## GaSbSeTe2 (Cm)
rVV10 results
density ρ: 5.560 g cm⁻³
mean NN distance: 2.789 Å
average bond length from Ga to its 6 closest atoms: 3.153 Å

## Cd3Te2Se (Cmc21)
DFT-r2SCAN results
density ρ: 5.630 g cm⁻³
mean NN distance: 2.722 Å
a-axis length: 13.61 Å
lattice parameter b: 7.842 Å
c-axis lattice parameter: 7.423 Å
average bond length from Se to its 4 closest atoms: 2.668 Å

## ordered Ga0.4In0.6N (R3m)
DFT-r2SCAN results
density ρ: 6.622 g cm⁻³
mean NN distance: 2.025 Å
a-axis length: 3.391 Å
c-axis lattice parameter: 41.85 Å
mean bond length between the In site and its 4 nearest neighbours: 2.131 Å

## NbHfC (niobium hafnium carbide) (P3m1)
DFT-r2SCAN results
density ρ: 10.41 g cm⁻³
mean NN distance: 2.231 Å
a-axis length: 3.190 Å
c-axis lattice parameter: 5.128 Å
mean bond length between the Hf site and its 3 nearest neighbours: 2.276 Å

## NbCu2Al3 intermetallic (P4/mmm)
DFT-r2SCAN results
density ρ: 5.898 g cm⁻³
mean NN distance: 2.603 Å
a-axis length: 2.898 Å
c-axis lattice parameter: 10.09 Å
mean bond length between the Cu site and its 8 nearest neighbours: 2.555 Å

## CuAlTe2 (copper aluminum telluride) (P-4m2)
DFT-r2SCAN results
density ρ: 5.245 g cm⁻³
mean NN distance: 2.591 Å
a-axis length: 4.247 Å
c-axis lattice parameter: 6.068 Å
mean bond length between the Te site and its 4 nearest neighbours: 2.610 Å
expt.: CuAlTe2 (chalcopyrite, I-42d): density 5.5 g/cm³

## In3BN2P2 (P-4m2)
DFT-r2SCAN results
density ρ: 5.510 g cm⁻³
mean NN distance: 2.133 Å
a-axis length: 3.553 Å
c-axis lattice parameter: 10.63 Å
average distance from the In site to its first coordination shell: 2.172 Å

## Ru2HfSi (ruthenium hafnium silicide) (P4/mmm)
DFT-r2SCAN results
density ρ: 11.71 g cm⁻³
mean NN distance: 2.662 Å
average bond length from Si to its 8 closest atoms: 2.662 Å
average bond length from Hf to its 8 closest atoms: 2.662 Å

## AlGa3CO4 (Cc)
DFT-r2SCAN results
density ρ: 4.322 g cm⁻³
mean NN distance: 1.839 Å
a-axis length: 5.885 Å
lattice parameter b: 8.770 Å
c-axis lattice parameter: 9.295 Å
conventional unit-cell parameter β: 90.60 degrees

## CaSn2S3 (calcium tin sulfide) (P-3m1)
DFT-HSE06 results
density ρ: 4.230 g cm⁻³
mean NN distance: 2.886 Å
a-axis length: 4.095 Å
c-axis lattice parameter: 10.10 Å
mean bond length between the S site and its 6 nearest neighbours: 2.903 Å

## InB3Sb4 (Cm)
DFT-r2SCAN results
density ρ: 6.030 g cm⁻³
mean NN distance: 2.344 Å
a-axis length: 13.10 Å
lattice parameter b: 3.890 Å
c-axis lattice parameter: 6.950 Å
conventional unit-cell parameter β: 99.36 degrees

## Nb3Rh intermetallic (P4/mmm)
DFT-r2SCAN results
density ρ: 9.441 g cm⁻³
mean NN distance: 2.794 Å
a-axis length: 4.531 Å
c-axis lattice parameter: 3.269 Å
minimum Rh–neighbor distance d_min: 2.794 Å

## HfPtGa (P-6m2)
DFT-r2SCAN results
density ρ: 14.40 g cm⁻³
mean NN distance: 2.661 Å
a-axis length: 4.354 Å
c-axis lattice parameter: 3.113 Å
mean bond length between the Pt site and its 3 nearest neighbours: 2.514 Å

## Ta2NbW3C3 (tantalum niobium tungsten carbide) (P3m1)
DFT-r2SCAN results
density ρ: 14.65 g cm⁻³
mean NN distance: 2.144 Å
a-axis length: 3.089 Å
c-axis lattice parameter: 14.30 Å
mean bond length between the W site and its 3 nearest neighbours: 2.128 Å

## NaGeAs (R3m)
DFT-r2SCAN results
density ρ: 4.029 g cm⁻³
mean NN distance: 2.698 Å
a-axis length: 3.779 Å
c-axis lattice parameter: 17.05 Å
mean bond length between the As site and its 3 nearest neighbours: 2.509 Å

## Cd2HgBe2Se5 (cadmium mercury beryllium selenide) (R3m)
DFT-HSE06 results
density ρ: 5.789 g cm⁻³
mean NN distance: 2.402 Å
a-axis length: 4.036 Å
c-axis lattice parameter: 51.13 Å
average distance from the Se site to its first coordination shell: 2.468 Å

## La3In2Si (lanthanum indium silicide) (P-3m1)
DFT-r2SCAN results
density ρ: 6.457 g cm⁻³
mean NN distance: 3.249 Å
a-axis length: 5.433 Å
c-axis lattice parameter: 6.784 Å
mean bond length between the Si site and its 8 nearest neighbours: 3.279 Å

## Pt3Cd intermetallic (Pm-3m)
DFT-r2SCAN results
density ρ: 18.05 g cm⁻³
mean NN distance: 2.831 Å
a-axis length: 4.004 Å
mean bond length between the Cd site and its 12 nearest neighbours: 2.831 Å
expt.: a = 3.977 Å (α', ordered Cu3Au type)

## TaMo4 intermetallic (R-3m)
DFT-r2SCAN results
density ρ: 11.69 g cm⁻³
mean NN distance: 2.730 Å
a-axis length: 4.494 Å
c-axis lattice parameter: 13.76 Å
mean bond length between the Ta site and its 8 nearest neighbours: 2.765 Å

## ZnCd2S3 (Cmc21)
DFT-r2SCAN results
density ρ: 4.596 g cm⁻³
mean NN distance: 2.405 Å
a-axis length: 12.13 Å
lattice parameter b: 7.008 Å
c-axis lattice parameter: 6.569 Å
mean bond length between the Zn site and its 4 nearest neighbours: 2.340 Å

## CsAuS3 (cesium gold sulfide) (C2/c)
DFT-HSE06 results
density ρ: 4.301 g cm⁻³
mean NN distance: 2.409 Å
a-axis length: 6.400 Å
lattice parameter b: 14.11 Å
c-axis lattice parameter: 7.665 Å
conventional unit-cell parameter β: 108.0 degrees

## BaZnIn3 intermetallic (I-4m2)
DFT-r2SCAN results
density ρ: 6.492 g cm⁻³
mean NN distance: 3.042 Å
a-axis length: 4.819 Å
c-axis lattice parameter: 12.05 Å
average distance from the In site to its first coordination shell: 2.878 Å

## GeSe2 (P41212)
DFT-HSE06 results
density ρ: 4.498 g cm⁻³
mean NN distance: 2.350 Å
a-axis length: 6.247 Å
c-axis lattice parameter: 8.725 Å
mean bond length between the Se site and its 2 nearest neighbours: 2.375 Å
expt.: GeSe2 (amorphous): density 4.22 g/cm³

## Ir4Sb3AsSe4 (R3)
DFT-r2SCAN results
density ρ: 10.78 g cm⁻³
mean NN distance: 2.537 Å
a-axis length: 8.682 Å
c-axis lattice parameter: 10.80 Å
average bond length from Sb to its 4 closest atoms: 2.598 Å
average bond length from As to its 4 closest atoms: 2.513 Å

## NbRuCo2 (P4/mmm)
DFT-PBEsol results
density ρ: 10.35 g cm⁻³
mean NN distance: 2.603 Å
a-axis length: 3.691 Å
c-axis lattice parameter: 3.671 Å
mean bond length between the Nb site and its 12 nearest neighbours: 2.605 Å

## Pd2CuIn (P4/mmm)
DFT-r2SCAN results
density ρ: 10.61 g cm⁻³
mean NN distance: 2.751 Å
a-axis length: 4.062 Å
c-axis lattice parameter: 3.711 Å
mean bond length between the Pd site and its 12 nearest neighbours: 2.791 Å

## La4Au2Zn5Ag (Fmm2)
DFT-r2SCAN results
density ρ: 8.213 g cm⁻³
mean NN distance: 2.838 Å
a-axis length: 7.550 Å
lattice parameter b: 9.275 Å
c-axis lattice parameter: 15.99 Å
average bond length from Ag to its 3 closest atoms: 2.693 Å

## ScRhPt2 intermetallic (P4/mmm)
DFT-r2SCAN results
density ρ: 14.52 g cm⁻³
mean NN distance: 2.775 Å
a-axis length: 3.925 Å
c-axis lattice parameter: 3.995 Å
mean bond length between the Pt site and its 12 nearest neighbours: 2.792 Å

## RbCs2SbF6 (R3)
DFT-r2SCAN results
density ρ: 4.394 g cm⁻³
mean NN distance: 2.376 Å
a-axis length: 6.964 Å
average bond length from Rb to its 6 closest atoms: 2.787 Å
average bond length from Cs to its 6 closest atoms: 3.039 Å

## Rb2Li2OBr2 (I4/mmm)
DFT-HSE06 results
density ρ: 3.477 g cm⁻³
mean NN distance: 2.606 Å
a-axis length: 4.477 Å
c-axis lattice parameter: 17.19 Å
mean bond length between the Li site and its 2 nearest neighbours: 2.238 Å

## CsMgAgO2 (cesium magnesium silver oxide) (Cmme)
DFT-r2SCAN results
density ρ: 5.110 g cm⁻³
mean NN distance: 2.232 Å
a-axis length: 5.547 Å
lattice parameter b: 12.56 Å
c-axis lattice parameter: 5.543 Å
mean bond length between the O site and its 3 nearest neighbours: 2.028 Å

## CoAl3 intermetallic (Cmcm)
DFT-r2SCAN results
density ρ: 4.338 g cm⁻³
mean NN distance: 2.516 Å
a-axis length: 7.356 Å
lattice parameter b: 7.857 Å
c-axis lattice parameter: 3.706 Å
mean bond length between the Co site and its 12 nearest neighbours: 2.648 Å